Computed values

According to ωB97M-V//ωB97X-D3(BJ), gaseous V(OMe)2 (name: dimethoxovanadium) has a ΔE_relax (cation, neutral geometry → cation geometry) of -0.20 eV and an energy of the relaxed anion relative to the anion at the neutral geometry of -0.02 eV. At the PBEsol on HSE06 geometries level, interstitial H (charge -1; 0.1 Å into the Si from the interface; nearest its centre are H at 0.0 Å, Si at 1.5 Å and O at 2.3 Å) in a stack of SiO₂ on (110)-oriented Si (remark: atoms' shifts narrowly missed their lab check; one small model of the interface) shows a change in Si 2p binding energy on introducing the defect (initial-state model, single atom, higher in value of 2 kinds of site 3.1 Å from the defect centre) of -0.28 eV, an initial-state contribution to the defect-induced O 1s binding-energy shift of an atom 3.2 Å from the defect's center of -0.24 eV, an initial-state contribution to the defect-induced O 1s binding-energy shift of an atom 3.4 Å from the defect's center of -0.35 eV, an initial-state contribution to the defect-induced Si 2p binding-energy shift of an atom 3.4 Å from the defect's center of -0.71 eV, an initial-state contribution to the defect-induced O 1s binding-energy shift of an atom 3.5 Å from the defect's center of -0.34 eV and an initial-state contribution to the defect-induced Si 2p binding-energy shift of an atom 3.5 Å from the defect's center of -0.37 eV. According to r2SCAN ΔSCF on r2SCAN+rVV10 geometries, a C atom (bonded to 3 H and C; one of 3 alike) of intact adsorbed AlEt3 on p(2×2)-O/Ir(111) (0.25 ML, fcc hollow) (coverage 0.98 per nm²) (remark: not checked against measurements; at best metastable, as a reacted form is lower) has a core-level C 1s binding-energy shift (relative to C bonded to 3 H and C in gaseous AlEt3, after adding the adsorbate-free surface's work function) of -1.32 eV, an initial-state part of the C 1s shift (relative to C bonded to 3 H and C in gaseous AlEt3, after adding the adsorbate-free surface's work function) of 1.64 eV and a final-state (screening) part of the C 1s shift (relative to C bonded to 3 H and C in gaseous AlEt3, after adding the adsorbate-free surface's work function) of -2.96 eV. At the detailed balance with unit sticking on r2SCAN+rVV10//rev-vdW-DF2 level, CoI₂/CoSi(100) with mixed Co/Si termination (remark: the same calculation in rev-vdW-DF2 missed its lab check on binding energies; the slab's lower magnetic state isn't used) shows a log10 k_des (s⁻¹) at 200 °C of -23.8, a log10 k_des (s⁻¹) at 300 °C of -16.5 and a log10 k_des (s⁻¹) at 400 °C of -11.4. According to binary-encounter-Bethe (BEB) theory on Hartree-Fock orbitals with an ωB97M-V threshold, gaseous LuH2 (name: lutetium dihydride) (remark: not checked against measurements; Hartree-Fock's electronic state may differ from DFT's) has an electron-impact ionisation rate coefficient for Maxwellian electrons at kT = 2 eV of 1e-15 m³/s, an electron-impact ionisation rate coefficient for Maxwellian electrons at kT = 3 eV of 4.6e-15 m³/s, an electron-impact ionisation rate coefficient for Maxwellian electrons at kT = 5 eV of 1.8e-14 m³/s and an electron-impact ionisation rate coefficient for Maxwellian electrons at kT = 10 eV of 6.4e-14 m³/s. At the r2SCAN meta-GGA level, Bi-doped 4H-SiC (P6₃mc, 1.56% of Si sites substituted, 7.6×10²⁰ cm⁻³) (periodic array of neutral dopants, site beside 4 C (quasi-cubic), at the undoped r2SCAN lattice, site symmetry 3m, no spin-orbit coupling) (remark: not checked against measurements; another form is close in energy, and other methods may prefer it; its carriers are neither clearly free nor bound) shows a dopant-induced VB edge shift (host-core reference) of -0.016 eV, an unfolded weight at the valence band edge E_v of 97 % and a Bi contribution to the valence band maximum of 0.8 %. At the r2SCAN+rVV10 level, an isolated ZnO(0001) slab of 4 cation planes built from the P6_3mc wurtzite phase (bare, faces named by its polarization as cut) (remark: this method missed its lab check; the film left that phase as it relaxed, and what it became depends on the search) shows a bulk-referenced out-of-plane strain between cation planes 1 and 2 (labeled from the face with positive bound polarization charge) of -9.2 %, a bulk-referenced out-of-plane strain between cation planes 2 and 3 (labeled from the face with positive bound polarization charge) of -6.4 % and a bulk-referenced out-of-plane strain between cation planes 3 and 4 (labeled from the face with positive bound polarization charge) of -9.2 %. At the transition-state theory on r2SCAN+rVV10 level, the reaction AlMe3 → AlMe2* + Me* (AlMe3 = trimethylaluminium) at a full inhibitor layer of butanethiol (bound by BuSH → C4H9* + S* + ½ H2; 2.7 per nm²), less one molecule per cell, on bare W(110) (1.48 nm² cell, gas at 10 Pa) (remark: not checked against measurements; from a constrained structure, not a true saddle; with estimated vibrations) shows a log10(k_rev/s⁻¹) at 250 °C of 9.7 and a log10 of the site-normalized forward reaction rate in s⁻¹ at 250 °C, treating the reaction as irreversible of 4.4. According to r2SCAN+rVV10, the reaction Hf-N-H* + SiH2Cl2 → Hf-N-SiH2Cl* + HCl (next cycle's ligand exchange; following N-H* + HfCl4 → N-HfCl3* + HCl and then N-HfCl3* + NH3 → N-HfCl2(NH2)* + HCl and then N-HfCl2(NH2)* + NH3 → N-HfCl(NH2)2* + HCl and then N-HfCl(NH2)2* + NH3 → N-Hf(NH2)3* + HCl; the grafted Hf is bonded to one N and two NH2 of the surface) on β-Si₃N₄(0001) surface with 6.0 NH₂/nm² and 6.0 NH/nm² (1.50 nm² cell) (remark: other bonds change too) has a ZPE(separated products) − ZPE(separated reactants) of -0.12 eV. According to HSE06 on r2SCAN geometries, the 84 O atoms in amorphous multicomponent oxide with In, Ga and Zn cations in a mole ratio of 1:1:4 (defect-free, quenched sample 1) (remark: such values missed their lab check; a learned potential made the glass) has a mean absolute ¹⁷O quadrupolar coupling constant C_Q over all sites of 3.24 MHz, a ⟨abs(C_Q)⟩ of ¹⁷O over the 26 sites with 3 metal–O bonds each of 4.73 MHz and a ⟨abs(C_Q)⟩ of ¹⁷O over the 58 sites with 4 metal–O bonds each of 2.57 MHz. According to ωB97M-V//r2SCAN+rVV10, the reaction O-H* + Hf(NMe2)4 → O-Hf(NMe2)3* + HNMe2 (Hf(NMe2)4 = tetrakis(dimethylamido)hafnium) on a-Ta₂O₅ with an OH site density of 4.7 sites/nm² (1.27 nm² cell) (remark: not checked against measurements; one patch of a glass that a learned potential made; the slab has a lower form) has an adsorbed-product state energy with respect to the isolated reactants of -2.73 eV, a net reaction energy with reactants and products at infinite separation of -1.84 eV and a ΔE_des (gaseous product) of 0.88 eV. At the TASK on r2SCAN+rVV10 geometries level, 2H-WS2 (P63/mmc) with N on 6.25% of the S sites (2.3×10²¹ cm⁻³) (bulk layered crystal, periodic array of neutral dopants, at the undoped r2SCAN+rVV10 lattice, no spin-orbit coupling) (remark: not checked against measurements; its carriers are neither clearly free nor bound; the valence band edge is ill-defined) shows an energy shift upon doping of the lowest component of the split valence band maximum of -0.514 eV, a SW of the lowest VBM sublevel of 42 %, a shift caused by doping in the second lowest of the levels split from the top of the valence band of 0.840 eV and a spectral weight of the second-lowest sublevel of the split valence band edge of 49 %. According to r2SCAN on r2SCAN+rVV10 geometries, a surface Co atom (bonded to 7 Si, and to Si of the adsorbate; 0.5 Å below the adsorbate-free surface's top heavy atom) beside reacted SiH3(NMe2) (split into C2H8NSi (on Co and Si) and H (on Co and Si)) on bare CoSi₂(111) slab whose topmost trilayer is Si–Co–Si (coverage 0.91 per nm²) (remark: other products may be lower) has a ground-state q_Bader(Co) of -1.19 e and a net Bader charge of the core-ionized cobalt atom, core-hole charge included of -0.88 e. At the r2SCAN+rVV10//rev-vdW-DF2 level, the reaction Ti(CH3)Cl3(g) + 9/2 [Al(CH3)2Cl]2(g) → Al3Ti(s) + 6 Al(CH3)Cl2(g) + 13 CH3(g) (remark: this method missed its lab check, putting depositions too far uphill) shows a ZPE-uncorrected reaction energy (electronic energies only) of 27.05 eV, a Gibbs free energy of reaction at 200 °C and 1 bar partial pressure of each gas of 16.09 eV, a Gibbs free energy of reaction at 300 °C and 1 bar partial pressure of each gas of 14.11 eV and a Gibbs free energy of reaction at 400 °C and 1 bar partial pressure of each gas of 12.15 eV. According to LAK on r2SCAN geometries, an O atom (bonded to 1 In, 1 Ga and 2 Zn; 2.62 Å from the defect) at an O vacancy holding one H (charge +1; as H on metal; the missing O was bonded to 1 In and 3 Zn; nearest metals Zn at 1.8 Å, Zn at 2.0 Å, In at 2.2 Å, Zn at 2.6 Å and Ga at 3.3 Å) in a-InGaZnO₄ (remark: such values missed their lab check; a learned potential made the glass) has a ¹⁷O quadrupolar coupling constant C_Q of 2.29 MHz. At the HSE06 ΔSCF on r2SCAN+rVV10 geometries level, a Si atom (in C4H12NSi; bonded to 2 C and N, and to O of the surface) of reacted SiMe2(NMe2)2 (split into C4H12NSi (on Al and O) and C2H6N (on Al)) on pristine α-Al₂O₃(0001) (coverage 0.73 per nm²) (remark: not checked against measurements; other products may be lower) shows a XPS chemical shift of Si 2p3/2 relative to silicon bonded to 2 N and 2 C in gaseous BDMADMS of 0.75 eV. At the ωB97X-D3(BJ) level, the gas-phase abstraction WH2Cp2 + H → WHCp2 + H2 shows an entropy of activation at 298 K and 1 bar (doublet pathway, from separated reactants) of -81.9 J/(mol K) and a ZPE contribution to ΔH‡ relative to the separated reactants on the doublet surface of 11.3 kJ mol⁻¹. At the r2SCAN meta-GGA level, GaN with 16.7% cation-site Y doping in the layered-hexagonal (h-BN-type) phase, layers held planar (clamped to the wurtzite phase's (0001) plane at -1% biaxial strain, one quasi-random Ga40Y8N48 cell) (remark: not checked against measurements) shows a lattice parameter a of 3.259 Å and a lattice constant c of 5.424 Å. According to DFT-LDA, monolayer WSSe (S-W-Se from bottom to top) on monolayer WSe₂ with AbA CbC stacking (sites lettered from the bottom, anions in capitals, strained to a common lattice) (remark: not checked against measurements) has a valence band maximum with respect to the top-surface vacuum level of -4.742 eV and a CBM vs. vacuum (top surface) of -3.634 eV. According to LAK on r2SCAN geometries, an O atom (bonded to 1 Ga and 2 Zn; 3.18 Å from the defect) at interstitial H (charge -1; as a hydroxyl; nearest metals Zn at 2.3 Å, Zn at 2.4 Å, In at 2.5 Å, Ga at 2.6 Å and Ga at 2.8 Å) in amorphous multicomponent oxide with In, Ga and Zn cations in a mole ratio of 1:1:2 (remark: such values missed their lab check; a learned potential made the glass; it may ionize in a larger cell; metals trap two of the electrons, and in HSE06 such forms are almost never as stable as charge +1; the sign means little, as η is near 1) has a ¹⁷O quadrupolar coupling constant C_Q of 3.72 MHz. At the LAK on r2SCAN geometries level, a Ga atom (neighbours O at 1.83, 1.83, 1.88 and 1.90 Å; nearest metal Ga at 2.99 Å; 2.45 Å from the defect) at interstitial H (charge 0; as unbonded H; nearest metals Ga at 2.4 Å, Ga at 2.4 Å, Ga at 2.5 Å, Ga at 2.7 Å and Ga at 3.0 Å) in a-Ga₂O₃ (remark: a learned potential made the glass; this form is never the stable one in HSE06) shows a l = 0 component of the spin population in the atom's PAW augmentation sphere of -0.003 electrons, an atomic p spin population (PAW sphere) of -0.005 electrons and a local d spin magnetization in the PAW sphere of 0.001 electrons. At the HSE06 hybrid DFT level, Co on B's site in h-BN (P63/mmc) (with the pure elements as reservoirs) (remark: a hybrid suits this metal reservoir poorly; not checked against measurements) shows a defect formation energy E^f for a mid-gap Fermi level of 6.03 eV, a lowest-formation-energy charge state at midgap of -1 e, a charge-state +1 formation energy (E_F at the VB maximum) of 5.04 eV, a charge-state 0 formation energy (E_F at the VB maximum) of 6.17 eV, a charge-state -1 formation energy (E_F at the VB maximum) of 8.79 eV and a charge-state -2 formation energy (E_F at the VB maximum) of 14.29 eV. According to ωB97X-D3(BJ), the activated complex in the gas-phase addition reaction between WOCl₄ and SiH₄ that gives WH(SiH₃O)Cl₄ (singlet path) has a length of the breaking Si–H bond of 1.74 Å, a MBO(Si–H) for the breaking bond of 0.38, a length of the forming W–H bond of 1.80 Å, a Mayer bond order between the bond-forming W and H atoms of 0.51, a length of the forming Si–O bond of 1.95 Å and a Mayer bond order between the bond-forming Si and O atoms of 0.52. At the DFT (PBEsol) level, B/La co-substituted wurtzite AlN with cation-site fractions of 12.5% B and 12.5% La (stress-free, one quasi-random Al36B6La6N48 cell, single domain) (remark: not checked against measurements) shows an elastic tensor component C11 of 202 GPa, an elastic tensor component C12 of 88 GPa, an elastic tensor component C13 of 105 GPa, an elastic tensor component C33 of 267 GPa and an elastic tensor component C44 of 72 GPa. At the transition-state theory on optB88-vdW//r2SCAN+rVV10 level, the reaction [C4H10O3P]H* + Hf(MeCp)2Me(OMe) → [C4H10O3P]Hf(MeCp)2(OMe)* + CH4 (Hf(MeCp)2Me(OMe) = methoxo(methyl)bis(methylcyclopentadienyl)hafnium) at a full inhibitor layer of butylphosphonic acid (bound by BuPO3H2 + OH* → PC4H10O3* + H2O; 3.3 per nm²) on a-HfO₂ with an OH site density of 6.7 sites/nm² (1.19 nm² cell, gas at 10 Pa) (remark: not checked against measurements; one patch of a glass that a learned potential made; other bonds change too; with estimated vibrations) shows a lg(r_net / s⁻¹) per site, competing pathways excluded, T = 150 °C of -0.6, a lg(r_net / s⁻¹) per site, competing pathways excluded, T = 250 °C of -1.0 and a lg(r_net / s⁻¹) per site, competing pathways excluded, T = 350 °C of -1.2. At the r2SCAN + Landauer transport level, interstitial H at the Σ5 (210)[001] symmetric tilt grain boundary in L12 Al3Sc (2.68 solute atoms per nm²) (remark: this method missed its lab check on pure metals' clean boundaries; may not be converged) shows an increase in resistance-area product over the clean boundary of 0.23 fΩ m², an AR of 1.77 fΩ m², a mean electron reflection probability of 50.4 % and an areal Landauer conductance of 0.2855 ×10¹⁵ S/m². According to r2SCAN+rVV10, the reaction Hf(MeCp)2Me(OMe) → Hf(MeCp)2(OMe)* + Me* (Hf(MeCp)2Me(OMe) = methoxo(methyl)bis(methylcyclopentadienyl)hafnium) at a full inhibitor layer of butanethiol (bound by BuSH → C4H9S* + ½ H2; 5.7 per nm²) on bare Ru(0001) (1.57 nm² cell) (remark: not checked against measurements; a surface atom is drawn up, over an unknown barrier; from a constrained structure, not a true saddle; the inhibitors move aside, over an unknown barrier) has a ΔE_TS (vs. separated reactants) of 5.92 eV, an E_a from the adsorbed state of 6.51 eV and a shift of the transition-state energy by the inhibitor, inhibited less uninhibited surface, each at its best site of 7.63 eV. According to B3LYP-D4/C-PCM with no outer waters, aqueous [Zr(CH4N2O)(OH)4(H2O)] (distorted octahedral, singlet, ligand bound by 1 carbonyl O; ligand, in any protonation state: urea) has a bond length from Zr to the ligand's carbonyl O of 2.290 Å, a smallest Zr–O bond length to a hydroxido ligand of 2.029 Å, a d_max(Zr–OH) of 2.043 Å and a bond length R(Zr–OH₂) of 2.372 Å. According to r2SCAN on r2SCAN+rVV10 geometries, a free-standing (110) film of 2 cation layers cut from rutile (P42/mnm) TiO2 (bare) (remark: not checked against measurements; these methods wrongly put other TiO2 phases below rutile) has a formation energy from the bulk rutile polymorph (P42/mnm) of 300.0 meV per cation. At the scalar-relativistic r2SCAN level, the Ar + Se system (two neutral atoms in free space) (lowest electronic state found, the interaction energy over the bare nuclei's repulsion) (remark: not checked against measurements) shows a Coulomb screening function at an internuclear distance of 0.5 Å of 0.0672, a Coulomb screening function at an internuclear distance of 0.6 Å of 0.0446, a Coulomb screening function at an internuclear distance of 0.7 Å of 0.0316, a Coulomb screening function at an internuclear distance of 0.8 Å of 0.0235, a Coulomb screening function at an internuclear distance of 0.9 Å of 0.0176 and a Coulomb screening function at an internuclear distance of 1 Å of 0.0130. According to r2SCAN meta-GGA, titanium carbide (Ti₈C₅) (R-3m) has a unit-cell parameter a referred to hexagonal axes of 6.121 Å and a cell dimension c referred to hexagonal axes of 14.855 Å. According to HISS, V_O with 2 added H near the a-Al₂O₃/a-InGaZnO₄ interface (2.4 Å into the amorphous InGaZnO4 from interface 1) (remark: one site in one model; a nearby site is lower; a lower state of another sort isn't counted; a lower structure may be missing; the passivant doesn't stay bonded at the defect; includes a wider rearrangement of the stack; not checked against measurements) has a total detachment energy of 2 H to free atoms, Fermi level at the valence band edge of amorphous InGaZnO₄ of 12.00 eV and an E_B (positive = exothermic binding) from 2 atomic H, midgap E_F in a-InGaZnO₄ of 8.45 eV.